DFT results

According to r²SCAN, EuH2I2O2Sr (No. 8) has a formation energy of -2.01 eV per atom.

At the r²SCAN level, Ga2PdPtTi2 (No. 187) shows a formation energy of -0.79 eV per atom.